First-principles data

Within HSEsol, Cs12BiHg12Sb11Se36 (Cm) is found to have a net moment of 0.00 μB per atom.